Formula & Symmetry & Case & Theory & Remark & Result \\
\hline
VTiSi4(001) slab & #12 & 14.2 Å thick film & GAM & - & density of states N(E) averaged over approximately EF ± 0.2 eV 0.422 states/eV per atom \\
SrAu2ZnSn & I-4m2 & (100) surface, 6.6 Å film & DFT-LDA & doubtful & density of states N(E) averaged over approximately EF ± 0.2 eV 0.506 states/eV per atom \\
GaPtCoMn & - & (110) slab, ≈8-Å-thick layer & HSE06 hybrid DFT & - & density of states N(E) averaged over approximately EF ± 0.2 eV 0.282 states/eV per atom; spin polarisation near the Fermi level -9.51 %; largest on-site spin moment 4.291 μ_B \\
BiCu2Sc2(101) slab & #127 & 10.0 Å thick film & DFT (PBEsol) & - & density of states N(E) averaged over approximately EF ± 0.2 eV 0.690 states/eV per atom \\